LAK on r²SCAN geometries gives R3m InGaZnO4 with F substituted for 1.56% of the O atoms (7.7×10²⁰ cm⁻³) (crystal with Ga and Zn in separate layers, periodic array of neutral dopants, site beside 1 Ga and 3 Zn, at the undoped r2SCAN lattice, site symmetry 3m, no spin-orbit coupling) (remark: not checked against measurements; another form is close in energy, and other methods may prefer it) a penetration of the Fermi level into the conduction band of the impurity-free host with as many electrons in a uniform positive background of 0.973 eV.

hybrid DFT (HSE06) gives Re_W in free-standing monolayer 2H-WSe2 under 2% biaxial tensile strain (remark: such sites, shapes and spins missed their lab check) a net magnetic moment from spin at q = -1 of 0.0 μB, a nearest-neighbor Re–Se distance in charge state -1 of 2.45 angstrom and an atomic charge of Re by Bader partitioning, total charge -1 of 0.66 e.

transition-state theory on rev-vdW-DF2//r²SCAN+rVV10 predicts that the reaction HfCp(NMe2)3 → C11H22HfN3* + H* (by C-H scission; HfCp(NMe2)3 = (cyclopentadienyl)tris(dimethylamido)hafnium) at a full inhibitor layer of acetic acid (bound by AcOH → C2H3O2* + ½ H2; 7.4 per nm²) on bare W(110) surface (lateral cell area 1.48 nm², under 10 Pa of gas) (remark: not checked against measurements; from a constrained structure, not a true saddle; the final products' energy is unknown; the inhibitors move aside, over an unknown barrier; with estimated vibrations) has a common logarithm of the net per-site reaction rate in s⁻¹ at 150 °C, competition from other reactions ignored of -52.7, a common logarithm of the net per-site reaction rate in s⁻¹ at 250 °C, competition from other reactions ignored of -44.0 and a common logarithm of the net per-site reaction rate in s⁻¹ at 350 °C, competition from other reactions ignored of -38.0.

r²SCAN+rVV10 predicts that the reaction B-O + HF → B-F + H-O of one molecule with one B-O bond in BPSG with an atomic ratio B:P:Si = 3:2:14 (modeled as Si28B6P4O75) (single reaction site chosen for low E_product, 1.35 Å bond, first shell of attacked B: 3 O, of leaving O: 1 B and 1 Si, θ(B–O–Si) = 134°) (remark: the glass is a bond-switching model; the attacked bond doesn't fully break) has a zero-point energy correction to the transition-state energy relative to the free gas and the empty glass of -0.01 eV and a zero-point energy correction to the reaction energy (relative to the free gas and the empty glass) of 0.07 eV.

r²SCAN + T-matrix and Boltzmann transport predicts that interstitial H (H_i) in cubic BAs (zero net charge, N↑ − N↓ = 1) (remark: this method missed its lab check; leaves out scattering by the defect's spin or reorientation; rough, as an atom is too loosely held to be harmonic) has a defect concentration nd that lowers κL by 10% at 300 K of 7.5e+17 cm^-3 and a defect concentration nd that lowers κL by 50% at 300 K of 8.4e+18 cm^-3.

HSE06 + one-dimensional multiphonon theory predicts that Ga on Si's site next to interstitial C in diamond cubic Si (Fd-3m) (net spin 0 μB at charge +1 and 1 μB at charge 0, in a metastable form at charge +1) (remark: one charge would lose its carrier to a band; such values missed their lab check badly, and real capture can be far faster) has a direct MPE hole capture cross section at 300 K (initial charge 0) of 2.9e-17 cm², a direct MPE hole capture cross section at 150 K (initial charge 0) of 5.1e-18 cm², a direct MPE hole capture cross section at 450 K (initial charge 0) of 4.6e-17 cm², a nonradiative hole capture coefficient at 300 K, direct multiphonon emission, for a centre initially in charge state 0 of 4.5e-10 cm³/s and a local Arrhenius activation energy of the cross-section for capturing a hole at charge 0, near 300 K of 0.04 eV.

BEEF-vdW on rescaled rev-vdW-DF2 geometries gives O in place of one Ir atom 1.8 Å below the Ir(100) surface (O relaxes off the site) (remark: the same calculation in rev-vdW-DF2 missed its lab check on pure metals; the real surface reconstructs, unlike this one; metastable, as the impurity lies over 1 eV lower away from the site) an energy to replace one iridium atom with oxygen, using gaseous H2O minus H2 as the source and solid iridium as the sink of 4.23 eV and a segregation energy E_seg with respect to the same type of site at a depth of 3.8 Å (negative if this site is favoured) of -0.17 eV.

DFT (LDA) predicts that an antiparallel ZrS2/H-MoTe2 heterobilayer with AbA AcB stacking (ZrS2 on top) (stacking written from the bottom layer up, anion sites capitalized, lattice mismatch fully accommodated by strain) (remark: not checked against measurements; rough, as the gap is nearly or fully closed) has a total energy referenced to the AbA BaC-stacked structure of 66.37 meV per unit cell, an interlayer distance between facing atomic planes of 3.640 angstrom and an electrostatic potential offset between vacuum plateaus (top minus bottom) of -500.5 mV.